First-principles data

| Compound | Symmetry | System | Functional | Remark | Result | lab value |
|---|---|---|---|---|---|---|
| Ta-Mn-Ru compound Ta2Mn3Ru | P63/mmc | (10-12) facet | r²SCAN | - | surface energy 2.72 J/m2 | - |
| orthorhombic MnNiGe | Pnma | - | r²SCAN | - | shear modulus 53 GPa; Young's modulus 138 GPa | - |
| Ho3CBi | Pm-3m | - | RPA on RPBE's orbitals, for r2SCAN+rVV10's lowest face | - | surface energy by the RPA 0.94 J/m² | - |
| ordered HgTe0.5S0.5(010) surface | Cm | - | r2SCAN+rVV10 | - | ionization energy 5.40 eV | - |
| Mn23GeF48 | P1 | - | r2SCAN+U | - | net moment 0.07 μB/atom | - |
| Ca6Pd5 | I4/mmm | (001) surface | the study of adsorption in HSE06+D4 (starting from r2SCAN's structures) | - | adsorption energy of O by HSE06+D4 -1.46 eV; adsorption energy of OH by HSE06+D4 -2.01 eV; adsorption energy of O less that of OH by HSE06+D4 0.55 eV | - |
| La4Ir2Cl (lanthanum iridium chloride) | R-3m | - | r²SCAN | - | shear modulus 15 GPa; Young's modulus 39 GPa | - |
| GeSi15F64 | P-43m | - | r²SCAN | - | volume 15.4 Å³/atom | - |
| Ga2Te3 (gallium telluride) | Cc | - | r²SCAN | - | density 5.41 g/cm³; energy above competing phases -3 meV/atom; cohesive energy 2.90 eV/atom | Ga2Te3 (F-43m): cohesive energy 3.04 eV per atom (heats of formation); Ga2Te3 (sphalerite, F-43m): density 5.75 g/cm³ |
| Y-Co-Bi compound Y6CoBi2 | P-62m | treated as non-magnetic | r²SCAN | - | shear modulus 28.9 GPa; Young's modulus 74.7 GPa | - |
| Mo2OsB2 (molybdenum osmium boride) | Pnnm | - | r²SCAN | - | volume 11.1 Å³/atom | - |
| BiInO4 (bismuth indium oxide) | Cmmm | - | a search for hops corrected in HSE06 (with a learned potential, which alone relaxed some or all structures) | here with no correction for the supercell's size | migration barrier for O by vacancies along the easiest path, by HSE06 0.88 eV | - |
| Hf-Ir-Cu compound HfIrCu | Cmcm | (021) facet | r²SCAN | - | surface energy 2.12 J/m2 | - |
| LaIr2Si2 | I4/mmm | (105) surface | PBEsol | - | work function 3.60 eV | - |
| monoclinic ZrO2 | P21/c | Cl interstitial defect | r²SCAN | - | binding energy of one added Cl atom -4.11 eV; volume that one added Cl atom takes up 8.6 Å³; change of the cell's net moment with one Cl atom added 1 μB | - |
| Ir2Si | Pnma | (210) surface | r²SCAN | - | work function 5.07 eV | - |